Simulation summary

Formula  Symmetry  Case  Method  Result  measured
MgSnPBi  I2₁2₁2₁, No. 24  -  DFT-LDA  ΔH_f -0.11 eV per atom  -
BaIrNiZn  R3m, No. 160  -  r²SCAN+rVV10  ΔH_f -0.20 eV per atom  -
ZrTiRh  P4/nmm, No. 129  -  BLYP  DOS near E_F (about ±0.2 eV) 0.795 states/eV per atom  -
BaPtAl3  I4mm  -  DFT-LDA  V/N 21.3 Å^3/atom  -
Y2BiO2  I4/mmm  -  r²SCAN  V/N 20.2 Å^3/atom  -
RuAl2  I4/mmm  -2.25% uniaxial strain along [110], other dimensions held  GGA-PBEsol  lowest optical-branch frequency at the BZ center (negative for an imaginary mode) 260.5 cm⁻¹  -
ZnO  F-43m, No. 216  [001] axis strained uniaxially by +1.2%  QSGW  theoretical smallest valence-to-conduction band gap at the same k-point 3.821 eV  unstrained ZnO (zinc blende, F-43m): band gap = 3.27 eV
Pt₃Ni₂Au  P4/mmm, No. 123  -  MS0  DOS near E_F (about ±0.2 eV) 0.656 states/eV per atom; spin polarisation near the Fermi level -41.98 %; highest spin magnetic moment among all atomic sites 1.105 μB  -